Computed values

* gas-phase dissociation Cu(NH2)2⁺ (rearranged) → Cu(NH2)⁺ + NH2: ωB97M-V//ωB97X-D3(BJ) (remark: not checked against measurements; the double hybrid and the other functionals disagree) dissociation energy (T = 0 K) 2.91 eV
* monoclinic HfO2, hydrogen-fluorine pair (H_i–F_O), O site, CN = 4 (Hf), d_avg = 2.20 Å, M = 1 μB (q = -1), 0 μB (q = -2), metastable at q = -1: r2SCAN (remark: it has rearranged away from the named sites; one charge is never the lowest (negative U); such energies were too low in their lab check) E_abs for electron photoemission to the conduction band from q = -2 (vertical) 1.00 eV
* Si(100)-(2×1), with one Cl on each dimer atom, reaction PH3 → PH2* + H* (opening one of the surface's Si-Si bonds), 1.18 nm² cell: r2SCAN+rVV10 P–Si bond length of the newly formed bond in the product 2.27 Å, H–Si bond length of the newly formed bond in the product 1.50 Å
* amorphous SiO2, one triplet O2 molecule, at one cell's bottleneck, in a ring of 7 Si and 7 O atoms, centred 2.25 Å from the nearest atom of the undisturbed glass, closest contact O to O 2.52 Å: r2SCAN+rVV10 (remark: a learned potential made the glass; the search can miss sites where the gas takes an electron or reacts) jump distance 4.7 Å, maximum displacement of any glass atom between the initial and final states of the hop 0.1 Å, E_m of that single hop from its higher-energy site (coarser settings) 0.55 eV, migration energy E_m for that individual jump from its deeper side, computed with coarser settings 0.74 eV